Simulation summary

compound; symmetry; case; method; result
orthorhombic YNiO3 perovskite; -; (001) face, 7.7 Å thick; DFT-r2SCAN; ionization potential 5.88 eV
zinc-blende FeN; -; -; DFT (LDA); N(E) within ~0.4 eV of EF 0.697 states/eV per atom
Y3AlO6; R-3; neutral Li interstitial defect, 40-site supercell, all Δμ = 0 relative to the elemental phases; DFT-PBEsol; E_f 1.80 eV
CuZnGaSe3; Cm; (010) surface, 5.9 Å film; DFT (LDA); ionization potential 5.42 eV